r2SCAN on HSE06 geometries predicts that Fe on Al's site in α-Al2O3 (R-3c) (charge +1, spin 1, about C1 symmetry, nucleus: O with 1 Fe at 1.84 Å and 3 Al at 1.90 to 2.05 Å, 1.84 Å from the atom with the most spin) (remark: in a test radical the isotropic part was over 25% off the all-electron value) has a ¹⁷O hyperfine coupling (Axx + Ayy + Azz)/3 of -4.83 MHz and an electron–nuclear dipolar coupling constant T for ¹⁷O (A∥ = A_iso + 2T) of 4.55 MHz.
r2SCAN on HSE06 geometries predicts that N on O's site in alpha-quartz SiO2 (P3221) (charge +1, spin 1, about C1 symmetry, nucleus: O with 2 Si at 1.59 to 1.64 Å, 2.6 Å from the atom with the most spin) (remark: HSE06, which gave the structure, may spread the hole too far; in a test radical the isotropic part was over 25% off the all-electron value) has a ¹⁷O hyperfine coupling (Axx + Ayy + Azz)/3 of -7.52 MHz and an electron–nuclear dipolar coupling constant T for ¹⁷O (A∥ = A_iso + 2T) of -6.50 MHz.
r2SCAN on HSE06 geometries predicts that a Ti-for-Hf substitution (Ti_Hf) in monoclinic hafnium oxide (charge -1, spin 1/2, about C1 symmetry, nucleus: O with 2 Hf at 2.00 to 2.09 Å and 1 Ti at 2.05 Å, 2.05 Å from the atom with the most spin) (remark: in a test radical the isotropic part was over 25% off the all-electron value) has a ¹⁷O hyperfine coupling (Axx + Ayy + Azz)/3 of 2.29 MHz and an electron–nuclear dipolar coupling constant T for ¹⁷O (A∥ = A_iso + 2T) of -1.94 MHz.
r2SCAN on HSE06 geometries gives a Zn–Zn defect pair (Zn_Ga–Zn_Ga) in InGaZnO4 (IGZO) (P2/m) (Ga and Zn ordered in rows, charge +1, spin 3/2, about Cs symmetry, nucleus: O with 2 Ga at 1.91 to 2.15 Å and 2 Zn at 1.98 to 2.01 Å, 4.32 Å from the atom with the most spin, mean of 2 alike) (remark: in a test radical the isotropic part was over 25% off the all-electron value) a ¹⁷O hyperfine coupling (Axx + Ayy + Azz)/3 of -3.06 MHz and an electron–nuclear dipolar coupling constant T for ¹⁷O (A∥ = A_iso + 2T) of -3.57 MHz.